At the r2SCAN meta-GGA level, DyGaO3 (Ia-3) shows a density ρ of 7.62 g/cm³ and a decomposition energy ΔEd (compound minus competing phases) of 29 meV atom⁻¹.

At the r2SCAN meta-GGA level, Al8DyLi4 (#139) shows a density ρ of 3.16 g/cm³, a decomposition energy ΔEd (compound minus competing phases) of 64 meV atom⁻¹ and a total density of states (TDOS) at EF of 0.29 per eV per atom.

According to r2SCAN meta-GGA, CuSr3Li5Si3O12 (#4) has a density ρ of 3.91 g/cm³ and a cohesive energy Ec of 5.47 eV per atom.

According to r2SCAN meta-GGA, TaCo (Pm-3m) has a density ρ of 13.75 g/cm³, a cohesive energy Ec of 6.55 eV per atom and a total density of states (TDOS) at EF of 0.279 per eV per atom.

At the r2SCAN meta-GGA level, La2Gd4O9 (C2/m) shows a density ρ of 7.60 g/cm³, a decomposition energy ΔEd (compound minus competing phases) of 32 meV atom⁻¹ and a cohesive energy Ec of 6.98 eV per atom.

At the DFT (PBEsol) level, CdTa2C (#164) shows a density ρ of 13.29 g/cm³, a decomposition energy ΔEd (compound minus competing phases) of 49 meV atom⁻¹ and a total density of states (TDOS) at EF of 0.36 per eV per atom.

According to r2SCAN+rVV10, ordered GaSb0.2As0.8 (#82) has a density ρ of 5.42 g/cm³ and a cohesive energy Ec of 3.40 eV per atom.

According to r2SCAN meta-GGA, Cu2Ti3C2 (#166) has a density ρ of 5.75 g/cm³, a decomposition energy ΔEd (compound minus competing phases) of 101 meV atom⁻¹, a cohesive energy Ec of 5.84 eV per atom and a total density of states (TDOS) at EF of 0.36 per eV per atom.

At the r2SCAN meta-GGA level, Ti15PtO32 (#69) shows a density ρ of 4.72 g/cm³, a decomposition energy ΔEd (compound minus competing phases) of 15 meV atom⁻¹ and a cohesive energy Ec of 6.62 eV per atom.

At the r2SCAN meta-GGA level, ordered MoSe1.5S0.5 (#160) shows a density ρ of 6.05 g/cm³, a decomposition energy ΔEd (compound minus competing phases) of 1 meV atom⁻¹ and a cohesive energy Ec of 4.43 eV per atom.

At the r2SCAN meta-GGA level, IrTi4RhGa2Li4O16 (#4) shows a density ρ of 5.28 g/cm³ and a cohesive energy Ec of 5.62 eV per atom.

At the r2SCAN meta-GGA level, Ag2Ir5Mg (#10) shows a density ρ of 16.70 g/cm³, a decomposition energy ΔEd (compound minus competing phases) of 173 meV atom⁻¹, a cohesive energy Ec of 5.34 eV per atom and a total density of states (TDOS) at EF of 0.62 per eV per atom.